Task: estimate the LAK ΔSCF on r²SCAN geometries result for an O atom (neighbours Ga at 1.85 Å (which has 4 O), Zn at 1.99 Å (4 O), In at 2.17 Å (6 O), In at 2.43 Å (4 O); 3.06 Å from the defect) at an O vacancy holding two H (charge 0; as two H on metals; the missing O was bonded to 3 In and 1 Ga; nearest metals Ga at 1.8 Å, In at 2.3 Å, In at 2.4 Å, In at 2.5 Å and In at 3.6 Å) in amorphous phase of In-Ga-Zn-O with 10:1:1 cation stoichiometry (remark: not checked against measurements; a learned potential made the glass; includes a lasting rearrangement of the glass).
Answer: O 1s core-level shift (CLS) from the mean O binding energy in the pristine film 0.22 eV

Q: What does r2SCAN give for the $\mathrm{F_{O}}$–$\mathrm{N_{O}}$ complex in C-type scandium oxide (q = 0) (remark: such values missed their lab check, which had only other elements)?
A: The initial-state Sc 2p core-level binding-energy shift relative to the perfect crystal, averaged over 2 atoms 1.7 Å from the defect center is -0.32 eV, the ΔE$_B$(Sc 2p) w.r.t. perfect bulk (initial-state approx., 1 atom, 2.9 Å from defect center) is 0.16 eV, the initial-state Sc 2p BE shift vs. pristine bulk (one atom at 3.1 Å from the defect center, lower-valued of 2 distinct environments there) is -0.48 eV, the initial-state Sc 2p core-level shift (CLS, binding-energy scale) from pristine bulk for one atom in the shell 3.1 Å from the defect center, higher in value of the shell's 2 site classes is 0.19 eV and the ΔE$_B$(Sc 2p) w.r.t. perfect bulk (initial-state approx., 1 atom, 3.2 Å from defect center) is -0.44 eV.

Q: What does PW6B95-D3(BJ)//ωB97X-D3(BJ) give for the insertion channel of the gas-phase SiF₂ + RuF₅ reaction leading to Ru(SiF₃)F₄ (remark: the same calculation in ωB97M-V missed its lab check on transition metals' reaction enthalpies; a species has a lower, rearranged form)?
A: The reaction enthalpy ΔH$_r$ (298 K) is -408.9 kJ mol⁻¹.

Task: estimate the collision theory for hard spheres 5 Å across result for the exchange reaction In(CH$_3$)Cl$_2$(g) + Al(CH$_3$)$_3$(g) → In(CH$_3$)$_2$Cl(g) + Al(CH$_3$)$_2$Cl(g) (remark: not checked against measurements; no saddle was found, and the real rate may be far lower; the pair may be trapped as a complex).
Answer: log10 of an upper bound on the high-pressure-limit rate coefficient in cm³ molecule⁻¹ s⁻¹ at 100 °C -9.5, log10 of an upper bound on the high-pressure-limit rate coefficient in cm³ molecule⁻¹ s⁻¹ at 200 °C -9.5, log10 of an upper bound on the high-pressure-limit rate coefficient in cm³ molecule⁻¹ s⁻¹ at 300 °C -9.4 and log10 of an upper bound on the high-pressure-limit rate coefficient in cm³ molecule⁻¹ s⁻¹ at 400 °C -9.4

Task: estimate the HSE06 result for the $\mathrm{W_{Hf}}$–$\mathrm{Y_{Hf}}$ complex in HZO (space group Pc) (atomically ordered alloy, global-minimum geometry for each charge state q) (remark: the supercell may bias an open shell's anisotropy; not checked against measurements).
Answer: formation energy shift per percent of tensile biaxial (001) strain, q = -1, at E$_F$ = E$_V$ -74 meV/% and strain derivative of the defect formation energy under uniaxial tension along [100], charge state -1, Fermi level at the VBM 9 meV/%

Task: estimate the PBEsol (partly with r²SCAN force constants) + T-matrix and Boltzmann transport result for the $\mathrm{Bi_{Si}}$ defect in β-silicon nitride (space group P6$_3$/m) (q = -1, Bi relaxed into a vacancy–Bi_i-like complex, phonon–electron scattering omitted, n$_{def}$ = 1 × 10^20 cm^-3) (remark: the same calculation in r2SCAN missed its lab check on dopants that give free carriers; the defect's scattering is probably a little low; this method makes the pure crystal's conductivity far too high).
Answer: mean phonon-defect scattering rate τ⁻¹ at 2 THz from the force-constant perturbation V$_K$ alone 2.0 ns⁻¹, mean phonon-defect scattering rate τ⁻¹ at 3 THz from the force-constant perturbation V$_K$ alone 23 ns⁻¹, mean phonon-defect scattering rate τ⁻¹ at 4 THz from the force-constant perturbation V$_K$ alone 26 ns⁻¹, mean phonon-defect scattering rate τ⁻¹ at 6 THz from the force-constant perturbation V$_K$ alone 170 ns⁻¹, mean phonon-defect scattering rate τ⁻¹ at 8 THz from the force-constant perturbation V$_K$ alone 200 ns⁻¹ and mean phonon-defect scattering rate τ⁻¹ at 12 THz from the force-constant perturbation V$_K$ alone 170 ns⁻¹

Q: What does PBEsol give for silver atom replacing aluminum at the Σ3 [1-10](111) symmetric tilt grain boundary in RuAl of CsCl type (one impurity atom per 0.62 nm²) (remark: not checked against measurements; the fracture surfaces are metastable)?
A: The effect of solute on work of separation, per solute atom, Rice-Wang (positive = cohesion-enhancing, negative = embrittling), ground-state solute site on either fracture surface is -0.75 eV.

Task: estimate the r²SCAN+rVV10 result for hafnium disulfide (10-10) (space group P-3m1) (1T, 15.7 Å slab, stepped cut, 3.63 × 11.75 Å cell, S atom 2.45 Å below the outermost atom) (remark: may depend on the slab's thickness).
Answer: QTAIM atomic charge -1.11 e and d$_{min}$(S-Hf) 2.536 Å

Task: estimate the r2SCAN result for a Ga atom (neighbours O at 1.88, 1.91 and 1.91 Å; nearest metal Ga at 3.00 Å; 3.88 Å from the defect) with the most spin in its sphere at an O vacancy holding one H (charge 0; as H on metal; the missing O was bonded to 3 Ga; nearest metals Ga at 1.9 Å, Ga at 2.1 Å, Ga at 2.1 Å, Ga at 3.1 Å and Ga at 3.6 Å) in Ga$_2$O$_3$ (amorphous) (remark: not checked against measurements; a learned potential made the glass; this method's Ga and In couplings were 30 to 70% too small in two measured radicals; the isotropic part lacks core polarization; this form is never the stable one in HSE06).
Answer: ⁶⁹Ga isotropic hyperfine coupling constant 4237 MHz, smallest-magnitude principal value of the ⁶⁹Ga hyperfine tensor 4177 MHz, intermediate-magnitude principal value of the ⁶⁹Ga hyperfine tensor 4181 MHz and ⁶⁹Ga HFC tensor principal value of greatest magnitude 4353 MHz

Q: What does r²SCAN on r²SCAN+rVV10 geometries give for a Ti atom (in Br3Ti; bonded to 3 Br, and to 2 O of the surface) of the adsorbed product of the step O-H* + TiBr4 → O-TiBr3* + HBr on hydroxylated (001) surface of anatase TiO$_2$ with 4.7 terminal OH groups per nm² (0.78 nm⁻² coverage) (remark: the real surface's full reconstruction is left out; the product may have lower forms)?
A: The ground-state QTAIM charge of Ti is 2.04 e, the Bader charge on Ti in the core-hole state, including the charge of the hole is 1.76 e and the ΔN$_{Bader}$ of the adsorbate (core-hole state minus ground state, overestimates charge transfer) is 0.44.

Q: What does transition-state theory with Eckart tunneling on PW6B95-D3(BJ)//ωB97X-D3(BJ) give for Pt(CH$_3$)$_2$(CO)$_2$ + Si$_2$H$_6$ → Pt(SiH$_3$)(CH$_3$)(CO)$_2$ + SiH$_3$CH$_3$ (silylation, gas phase) (remark: not checked against measurements; a far lower saddle may exist)?
A: The log10 k at 100 °C (high-pressure limit, k in cm³ molecule⁻¹ s⁻¹) is -28.4, the log10 k at 200 °C (high-pressure limit, k in cm³ molecule⁻¹ s⁻¹) is -25.7, the log10 k at 300 °C (high-pressure limit, k in cm³ molecule⁻¹ s⁻¹) is -23.8 and the log10 k at 400 °C (high-pressure limit, k in cm³ molecule⁻¹ s⁻¹) is -22.5.

Q: What does r²SCAN+rVV10 give for the reaction O-Zr(C5H5)(NMe2)2* + O3 → O-Zr(C5H5)(NMe2)(NMeCH2-OOOH)* (oxidant's insertion; following O-H* + ZrCp(NMe2)3 → O-Zr(C5H5)(NMe2)2* + HNMe2; the grafted Zr is bonded to two O of the surface) on hydroxylated monoclinic ZrO$_2$(-111) with 4.5 bridging OH/nm² (1.33 nm² supercell) (remark: not checked against measurements; other bonds change too)?
A: The energy change on going from the separated reactants to the product is -2.75 eV.